formula; system; method; remark; Ga 2p3/2 core-level shift with respect to the substrate line [eV]; initial-state contribution to the Ga 2p3/2 core-level shift relative to the substrate peak [eV]; final-state relaxation term in BE(Ga 2p3/2) − BE(substrate Ga 2p3/2) [eV]
bare amorphous InGaZnO4 substrate; "surface Ga atom (bonded to 3 O, and to F of the adsorbate; 1.1 Å below the adsorbate-free surface's top heavy atom) beside intact adsorbed MoF6, adsorbate coverage of 0.86 per nm²"; r2SCAN ΔSCF on r2SCAN+rVV10 geometries; "its lab check passed, but had no case like this; one small patch, and a learned potential made the glass; partly dissociated, with a bond stretched by over 18%; a bond of the surface opens"; 1.03; 0.46; 0.57